Computed values

r2SCAN meta-GGA gives RaBr4 (P-1) a V/N of 36.0 Å3/atom.
PET-OMat-S (machine-learned potential) predicts that Ru3WNi2Cu2Al8 (Fmmm) has a V/N of 13.4 Å3/atom.
DFT-LDA predicts that CaMg2CdTe2Se2 (I4/mmm) has a V/N of 24.1 Å3/atom.
r2SCAN meta-GGA predicts that ordered Ta0.25Nb1.75O3 (R3, no. 146) has a V/N of 13.7 Å3/atom.
DFT (PBEsol) gives Ga5NPAs3 (Imm2) a V/N of 19.5 Å3/atom.
DFT (PBEsol) gives ordered Hf0.5Ti0.5TaSi (Pmc21, no. 26) a V/N of 16.1 Å3/atom.
DFT (PBEsol) predicts that ordered ZnAl0.5In1.5SiN4 (C2, no. 5) (remark: doubtful: it relaxed to a cell whose proportions differ from the given one's by over 8%) has a V/N of 12.1 Å3/atom.
PET-OMat-S (machine-learned potential) gives AgGa2AsSe2 (F222) a V/N of 25.2 Å3/atom.
r2SCAN meta-GGA predicts that In3AlSb3As (Pm) has a V/N of 32.0 Å3/atom.
HSE06 hybrid DFT gives BeCd4SSe4 (R3m, no. 160) a V/N of 25.8 Å3/atom.
PET-OMat-S+D3(BJ) (machine-learned potential) gives Cs2SnBr4I2 (I4/mmm, no. 139) a V/N of 39.0 Å3/atom.
r2SCAN meta-GGA predicts that YHfNi (P4/nmm, no. 129) has a V/N of 21.5 Å3/atom.